First-principles data

[PET-MAD-S 1.6 (machine-learned potential)] Y2Zn2Al in P4/mbm: lowest q = 0 optical phonon frequency ν_opt (minus sign if imaginary) = -65.69 1/cm
[AM05] Cu4Zn5 in I4/mmm: lowest q = 0 optical phonon frequency ν_opt (minus sign if imaginary) = 109.2 1/cm